| crystal | space group | method | remark | result |
|---|---|---|---|---|
| ErSeI | Pmmn | r2SCAN+rVV10 shifted to the HSE06 gap | 4f levels left out | direct-transition absorption onset at α = 1 × 10⁴ cm⁻¹ 3.59 eV; calculated energy difference ΔE (absorption onset minus band gap) 0.60 eV; direct-transition absorption onset at α = 10 × 10⁴ cm⁻¹ 3.75 eV; direct optical absorption coefficient α at λ = 589 nm 0.00 per μm; photovoltaic efficiency limit of a 0.5 μm film from direct optical transitions 1.0 % |
| orthorhombic Ag5CaZn7 | #44 | r2SCAN | - | volume per atom 17 A^3/atom |
| cubic FeHfMnZr | #216 | r2SCAN | - | unscreened free-electron (Drude) plasma energy 5.26 eV; lowest plasmon energy 17.40 eV; solar-weighted absorptance of an optically thick sample 43 %; visible light transmission (VLT) through a 10 nm film 35 %; average interband contribution to Im(ε) in the 800–2500 nm range 24 |
| monoclinic Li5NbO5 | #12 | r2SCAN shifted to the HSE06 gap | - | long-wavelength index of refraction 1.89; high-frequency relative permittivity 3.57; refractive index at 589 nm 1.93; Δn (long-wavelength limit) 0.044; Δn at 589 nm 0.047; Abbe no. 29 |
| Y3Sb2P | P-3m1 | HSE06 | - | calculated band gap in the presence of spin-orbit coupling 0.00 eV |
| tetragonal Au4Cr | #87 | r2SCAN | - | modulus of rigidity 37.2 GPa; elastic modulus 103 GPa; Poisson's ratio 0.38; ρ 16.3 g cm⁻³; bulk modulus 144 GPa; universal anisotropy index A^U 0.55 |
| KBeInF4 | P21/m | r2SCAN+rVV10 | - | volume per atom 15 A^3/atom |
| monoclinic K5PaS5 | #12 | r2SCAN+rVV10 | - | formation energy from the elements -1.6 eV atom⁻¹ |